Simulation summary

individual Ir adatom at the Au(111) B-step with triangular microfacets; transition-state theory on r²SCAN+rVV10 (remark: this method missed its lab check on barriers; the adatom is metastable, as it's lower once it enters or rearranges the surface; functionals disagree on its spin; only a scale, as the barrier is under 3 kT); rate per path of hopping on the terrace (400 °C): 1.7e+11 s⁻¹